HSE06 run on Fe(H2PO2)3 (R-3) finished: computed minimum vertical gap between the valence and conduction bands = 4.14 eV
HSE06 run on Ba2ZrTiN4 (P4mm) finished: computed minimum vertical gap between the valence and conduction bands = 1.92 eV, computed fundamental gap including spin–orbit effects = 1.87 eV
HSE06 run on Hg2CdS3 (Cc) finished: computed minimum vertical gap between the valence and conduction bands = 0.95 eV, computed fundamental gap including spin–orbit effects = 0.94 eV, computed minimum direct band gap with spin-orbit coupling = 0.94 eV
r2SCAN run on Sn2OClF (Cmme) finished: computed minimum vertical gap between the valence and conduction bands = 2.25 eV, computed fundamental gap including spin–orbit effects = 2.20 eV
r2SCAN run on Tl2MgPu3O12 (C2/m) finished: computed minimum vertical gap between the valence and conduction bands = 1.05 eV, computed fundamental gap including spin–orbit effects = 0.69 eV
HSE06 run on Mn(H2SO4)2(HSO4)2 (P21/c) finished: computed minimum vertical gap between the valence and conduction bands = 6.75 eV
r2SCAN+rVV10 run on C13H11N3O2S (P-1) finished: computed minimum vertical gap between the valence and conduction bands = 3.33 eV
HSE06 run on Rb2NaFeO3 (Cmme) finished: computed minimum vertical gap between the valence and conduction bands = 4.14 eV
r2SCAN+rVV10 run on In5Br4Cl (R-3m) finished: computed minimum vertical gap between the valence and conduction bands = 1.19 eV
HSE06 run on CsPdHBr6 (P-1) finished: computed minimum vertical gap between the valence and conduction bands = 1.51 eV, computed fundamental gap including spin–orbit effects = 1.33 eV
HSE06 run on Cs2GeCl5F (I4mm) finished: computed minimum vertical gap between the valence and conduction bands = 3.86 eV, computed fundamental gap including spin–orbit effects = 3.86 eV
r2SCAN+U+rVV10 run on Fr3MnO4 (Imm2) finished: computed minimum vertical gap between the valence and conduction bands = 2.41 eV, computed fundamental gap including spin–orbit effects = 2.39 eV
HSE06 run on Cs2AsBr5 (I4mm) finished: computed minimum vertical gap between the valence and conduction bands = 3.59 eV, computed fundamental gap including spin–orbit effects = 3.31 eV
HSE06 run on AgTeF5 (Pnma) finished: computed minimum vertical gap between the valence and conduction bands = 5.34 eV, computed fundamental gap including spin–orbit effects = 5.16 eV, computed minimum direct band gap with spin-orbit coupling = 5.17 eV
HSE06 run on NaBa4Ge3S10Cl (P63) finished: computed minimum vertical gap between the valence and conduction bands = 3.06 eV, computed fundamental gap including spin–orbit effects = 3.00 eV; vs expt.: band gap = 3.49 eV
HSE06 run on Mg2InPaO6 (R3) finished: computed minimum vertical gap between the valence and conduction bands = 5.18 eV, computed fundamental gap including spin–orbit effects = 4.90 eV, computed minimum direct band gap with spin-orbit coupling = 5.01 eV